With PBEsol+DMFT, we obtain for rhombohedral K4MnBr6 (space group R-3c, No. 167) a maximum long-time d-shell magnetic moment in the paramagnetic phase of 4.879 μ_B and a maximum instantaneous local moment of a d shell of 4.891 μ_B.

With DFT-r2SCAN, we obtain for a (100)-oriented surface of tetragonal CdSnWO6 (space group P42nm, No. 102) (4.8 Å film) a calculated smallest direct gap of 3.132 eV.

Calculations on monoclinic LiAg5Sc2Bi4 (space group C2/m, No. 12) with DFT-PBEsol yield a ΔH_mix relative to Li3ScBi2 (P-3m1) and Ag3ScBi2 (P-3m1) of -11.54 meV atom⁻¹.

With MEAM (force field), we obtain for monoclinic Co2Ni3Al2 (space group C2/m, No. 12) an average volume per atom of 11.6 Å³ per atom.

Calculations on a sheet of monoclinic BiRhBr6 (space group C2, No. 5) (3 layers) with rVV10 (remark: doubtful) yield a hole conductivity effective mass (directional harmonic mean) of 2.387 m₀.

Calculations on hexagonal PdCu3Ga3 (space group P63/m, No. 176) with DFT-r2SCAN yield an a of 7.218 angstrom, a unit-cell parameter c of 4.183 angstrom, a ρ of 8.908 g/cc, an avg. NN distance r_NN of 2.563 angstrom and a min. internuclear distance of 2.541 angstrom.

With PET-MAD-S 1.6 (machine-learned potential), we obtain for the (100) surface of RuZn3 (space group I4/mmm) (5.6 Å film) an E_surf of 1.78 J/m².

Calculations on tetragonal TaW4Ir5 (space group P4/mmm, No. 123) with DFT-HSE06 (remark: doubtful: it includes the strain energy of another functional's geometry) yield a formation energy of -0.41 eV atom⁻¹.

Calculations on a (100)-oriented surface of tetragonal LaNiAgSi2 (space group P4/nmm, No. 129) (4.2 Å film) with r²SCAN+rVV10 yield an E_surf of 1.55 J/m².

Calculations on trigonal In5GaP5As (space group P3m1, No. 156) with DFT-r2SCAN yield an a of 4.148 angstrom and a unit-cell parameter c of 20.35 angstrom.

With DFT (LDA), we obtain for a sheet of tetragonal TaSiTe (space group P4/nmm, No. 129) (1 layer) (remark: doubtful: it includes the strain energy of another functional's geometry) a formation energy of -0.39 eV atom⁻¹.

With DFT-HSE06, we obtain for a neutral Zn vacancy (4-fold site) in La2Cu4Zn3Ga (space group P-4m2) (30-atom cell, from the pure elements) (remark: doubtful: it includes the strain energy of another functional's geometry) a formation energy E_f of 0.90 eV.